DFT results

We ran DFT (PBE) on zincblende boron phosphide and found that its ⟨ε∞⟩ is 9.159, its n∞ (orientational average) is 3.026 and its signed birefringence (nε − nω) is 0.000. When it is measured, the electronic permittivity is 7.8 (300 K) and the refractive index is 3.34 (at 458 nm, 298 K, Brewster angle). When ordered Cd₀.₅Zn₀.₅Te in P3m1, trigonal is calculated with DFT (PBEsol) (remark: doubtful), the ⟨ε∞⟩ is 9.002 and the n∞ (orientational average) is 3.000. When La₂NiZnO₆ in R3̄, rhombohedral ([0001] axis strained uniaxially by +1.5%) is calculated with DFT (PBEsol) (remark: doubtful), the ⟨ε∞⟩ is 10.08 and the n∞ (orientational average) is 3.175. We ran DFT (PBEsol) on willemite-II silicon nitride and found that its ⟨ε∞⟩ is 4.722. In experiments on Si3N4 (amorphous), the electronic permittivity is 4.2. When AuAlF₄ in Cmmm, orthorhombic is calculated with DFT (PBE) (remark: doubtful), the ⟨ε∞⟩ is 2.942 and the n∞ (orientational average) is 1.715. When cesium silver indium chloride double perovskite in Fm3̄m, cubic ([111] axis strained uniaxially by +1%) is calculated with DFT (PBEsol) (remark: doubtful), the ⟨ε∞⟩ is 3.983 and the n∞ (orientational average) is 1.996. We ran DFT (r2SCAN) on potassium tetrafluorogallate in I4̄m2, tetragonal and found that its ⟨ε∞⟩ is 1.887. We ran DFT (PBEsol) on CaZn2P2 in P-3m1 (+2% biaxial strain in the (0001) plane, other dimensions held) (remark: doubtful) and found that its ⟨ε∞⟩ is 11.46 and its n∞ (orientational average) is 3.385. When CuAu-ordered Ga₀.₅Al₀.₅As is calculated with DFT (PBE) (remark: doubtful), the ⟨ε∞⟩ is 12.10. We ran DFT (PBE) on ordered Sn₀.₇₅Si₀.₂₅O₂ in Cmmm, orthorhombic ([001] axis strained uniaxially by +3%) (remark: doubtful) and found that its ⟨ε∞⟩ is 4.732 and its n∞ (orientational average) is 2.175. When CdSnS2 in R3m (+1.5% uniaxial strain along [1-100]) is calculated with PBE+D3(BJ) (remark: doubtful), the ⟨ε∞⟩ is 9.254 and the n∞ (orientational average) is 3.042. When 2H-gallium phosphide ((0001) plane strained biaxially by +2%) is calculated with DFT (PBE) (remark: doubtful), the ⟨ε∞⟩ is 10.63 and the n∞ (orientational average) is 3.260. In experiments on unstrained GaP (cubic, F-43m), the electronic permittivity is 9. In experiments on unstrained GaP (sphalerite, F-43m), the refractive index is 3.37.